{"compound": "ilmenite-type MgSnO3", "space_group": "R-3", "system": "substitutional Al impurity at the Sn site", "method": "HSE06", "(-1/0) charge transition level above the VBM [eV]": 1.28, "(-1/0) charge transition level below the CBM [eV]": 3.23}
{"compound": "(210)-oriented cubic antiperovskite Ca3GeO surface", "system": "outermost layer a half layer of CaGe, subsurface Ca2O", "method": "r2SCAN", "offset of the empty surface band minimum below the bulk CBM [eV]": 0.23, "direction-averaged surface stress (tensile positive) [N/m]": 0.2}
{"compound": "Rb2Pt(CN)4", "space_group": "Imma", "system": "substitutional S impurity at the N site, at (x, y, z) = (0.25, 0.53, 0.25), Wyckoff 8g", "method": "r2SCAN with HSE06 band edges", "no-phonon line energy for hole trapping by the defect in charge state 0 [eV]": 2.01, "E_rel (h⁺ capture at q = 0) [eV]": 0.47, "average vibrational quantum for hole capture by a center of charge 0 [meV]": 64, "ΔE_b (classical, nonradiative hole capture, q = 0) [eV]": 1.27, "emission peak energy for radiative hole capture in charge state 0 [eV]": 1.54, "spectral width of the emission at room temperature (h⁺ capture, initial q = 0) [eV]": 0.44}
{"compound": "Na14Mg2Te9", "space_group": "P-3", "system": "missing Na atom, 2c site (0, 0, 0.25)", "method": "r2SCAN+rVV10 with HSE06 band edges", "remark": "further charges may be stable", "(-1/0) charge transition level above the VBM [eV]": 0.95, "(-1/0) charge transition level below the CBM [eV]": 2.08}
{"compound": "In3GaN4", "space_group": "Cm", "system": "antisite N on the In sublattice, on the 2a site, fractional coordinates 0, 0, 0", "method": "r2SCAN with HSE06 band edges", "remark": "further charges may be stable", "N_unpaired (q = +2)": 0.00, "N_unpaired (q = +1)": 1}
{"compound": "(001)-oriented Cs2NaMnF6 surface", "space_group": "C2/m", "system": "outermost layer a half layer of Na, subsurface Cs, from the bulk band edges", "method": "r2SCAN+U", "electron affinity (EA) [eV]": 2.75}
{"compound": "CdZnSe2", "space_group": "P-4m2", "system": "substitutional Dy impurity at the Cd site, Δμ at the growth limit of lowest defect ΔH_f", "method": "r2SCAN+rVV10 with HSE06 band edges", "E_f(q = +1, E_F = E_VBM) [eV]": -0.17, "E_f(q = 0, E_F = E_VBM) [eV]": 1.66}
{"compound": "(100)-oriented SrPtIn2 surface", "space_group": "Cmcm", "system": "outermost layer SrPtIn2, subsurface SrPtIn2", "method": "r2SCAN", "surface formation energy [J m-2]": 0.98}
{"compound": "C", "space_group": "Fd-3m", "system": "substitutional N next to a C self-interstitial", "method": "HSE06", "net magnetic moment of the defect with charge +1 [μ_B]": 0, "net magnetic moment of the defect with charge 0 [μ_B]": 1, "net magnetic moment of the defect with charge -1 [μ_B]": 0}
{"compound": "(11-20)-oriented Sr2BiIrO6 surface", "space_group": "R-3", "system": "outermost layer O, subsurface O and O, from the bulk band edges", "method": "r2SCAN", "electron affinity (EA) [eV]": 4.34}
{"compound": "Heusler Pd2ZrAl", "space_group": "Fm-3m", "system": "single Al ↔ Zr site swap, charge: 0", "method": "r2SCAN", "ΔE for site exchange of a nearby atom pair [eV]": 1.00}
{"compound": "GaVO4", "space_group": "C2/m", "system": "Ga on V's site, in the growth that favours it most", "method": "r2SCAN with HSE06 band edges", "remark": "further charges may be stable", "defect formation energy E^f for a mid-gap Fermi level [eV]": 2.93}
{"compound": "Zr2CuZn3", "space_group": "Pmm2", "system": "(010) surface, ending in ZrCuZn over ZrZn2 and, on the other side, ending in ZrZn2 over ZrCuZn", "method": "r2SCAN", "average surface energy of the two slab faces [J m-2]": 1.82, "tensile surface stress averaged over both faces and all in-plane directions [N/m]": 1.9}
{"compound": "ZnxFe1−xV2O4 (x = 0.25)", "space_group": "I4_1/a", "system": "randomly substituted solid solution", "method": "r2SCAN+U", "mean magnitude of m_s(Fe) inside atomic spheres [μ_B]": 3.32, "mean magnitude of m_s(V) inside atomic spheres [μ_B]": 1.53}
{"compound": "(001)-oriented MnGaSe3 surface", "space_group": "Pnma", "system": "outermost layer Se, subsurface Se and Mn", "method": "r2SCAN", "surface formation energy [J m-2]": 0.07}
{"compound": "Nb2Pt3", "space_group": "Immm", "system": "single Nb ↔ Pt site swap, charge: 0", "method": "r2SCAN", "ΔE for site exchange of a nearby atom pair [eV]": 1.20}
{"compound": "BaSb2B2O7", "space_group": "R32", "system": "K on Ba's site", "method": "r2SCAN with HSE06 band edges", "remark": "further charges may be stable", "E_ZPL (electron capture, initial charge 0) [eV]": 3.07, "Franck–Condon shift for electron capture at charge 0 [eV]": 1.16, "mean phonon energy of the q → q − 1 electron-capture transition with q = 0 [meV]": 86, "classical CC-diagram barrier to nonradiative electron trapping by a defect of charge 0 [eV]": 0.78, "luminescence peak if a centre of charge 0 captures an electron radiatively [eV]": 1.91, "emission FWHM at room temperature for electron capture in charge state 0 [eV]": 0.77}
{"compound": "Mg2VN3", "space_group": "Cmc2_1", "system": "missing N atom, 8b (0.15 0.18 0.58), allowed μ_i giving the lowest defect E_form", "method": "r2SCAN with HSE06 band edges", "remark": "further charges may be stable", "defect formation energy E^f for a mid-gap Fermi level [eV]": 0.97}
{"compound": "monoclinic ZrO2", "space_group": "P2_1/c", "system": "Co diffusing interstitially, +3 charge state, unpaired electrons: 2", "method": "HSE06", "remark": "If the spin changes on the way, to 4 unpaired electrons, the barrier in r2SCAN could be as low as 2.93 eV", "migration energy barrier E_m parallel to the (1 0 0) plane [eV]": 2.80}
{"compound": "Zr5Ti7O24", "space_group": "Pc", "system": "interstitial O", "method": "r2SCAN with HSE06 band edges", "N_unpaired (q = +4)": 2, "N_unpaired (q = +3)": 1, "N_unpaired (q = +2)": 0.00, "N_unpaired (q = +1)": 1, "N_unpaired (q = 0)": 0.00, "N_unpaired (q = -2)": 0.00}
{"compound": "HgxCd1−xTe (x = 0.371)", "space_group": "F-43m", "system": "randomly substituted solid solution", "method": "r2SCAN+rVV10", "average Hg–Te bond length [Å]": 2.83, "average Cd–Te bond length [Å]": 2.82}
{"compound": "CsCl-type ScAu", "system": "dilute Si impurity", "method": "r2SCAN", "remark": "it replaces Au; with a chemical potential of -1.28 eV for the replaced atom", "heat of solution with respect to the pure elemental solute [eV]": -0.80}
{"compound": "tetragonal scheelite BiVO4", "system": "substitutional N impurity at the O site", "method": "r2SCAN with HSE06 band edges", "emission FWHM at room temperature for electron capture in charge state 0 [eV]": 0.62}
{"compound": "CuNi9O10", "space_group": "P-1", "system": "(120) surface, ending in O over CuNi9O8, from the bulk band edges", "method": "r2SCAN+U", "ionisation energy [eV]": 4.37}
{"compound": "(110)-oriented MgAl2SiN4 surface", "space_group": "I-42m", "system": "outermost layer MgSiN2, subsurface N, from the bulk band edges", "method": "r2SCAN", "electron affinity (EA) [eV]": 1.90}
{"compound": "(10-1)-oriented C8H12Li2N2O13 surface", "space_group": "P2_1/m", "system": "outermost layer LiO2, subsurface H6O2, from the bulk band edges", "method": "r2SCAN+rVV10", "ionisation energy [eV]": 7.27}
{"compound": "ziesite (Cu2V2O7)", "system": "(011)-oriented surface, outermost layer O, subsurface O and 3 O", "method": "r2SCAN", "local magnetic moment of the topmost Cu atoms [μ_B]": 0.59}
{"compound": "Na2MgSi5O12", "space_group": "P2/c", "system": "Si on Mg's site", "method": "HSE06", "remark": "further charges may be stable", "(+1/+2) charge transition level above the VBM [eV]": 4.32, "(+1/+2) charge transition level below the CBM [eV]": 2.69, "(0/+1) charge transition level above the VBM [eV]": 4.64, "(0/+1) charge transition level below the CBM [eV]": 2.36}
{"compound": "Ti2IBrCl2", "space_group": "Pmn2_1", "method": "r2SCAN+U+rVV10", "exfoliation energy normalised by in-plane area [meV Å⁻²]": 10.5, "energy cost per atom of exfoliating a layer [meV per atom]": 45, "exfoliation energy relative to a lower-energy bulk stacking [meV Å⁻²]": 11.7}
{"compound": "(001)-oriented ThTe2I2 surface", "space_group": "C2/m", "system": "outermost layer Te, subsurface 2 I, from the bulk band edges", "method": "r2SCAN+rVV10", "electron affinity (EA) [eV]": 4.59}
{"compound": "(11-20)-oriented BiGaF6 surface", "space_group": "R-3", "system": "outermost layer F, subsurface 2 F, from the bulk band edges", "method": "r2SCAN", "electron affinity (EA) [eV]": 3.33}
{"compound": "Sr2Hf3O8", "space_group": "C2/m", "system": "interstitial H, Δμ at the growth limit of lowest defect ΔH_f", "method": "r2SCAN with HSE06 band edges", "E_f(q = +1, E_F = E_VBM) [eV]": -2.35, "E_f(q = -1, E_F = E_VBM) [eV]": 6.07}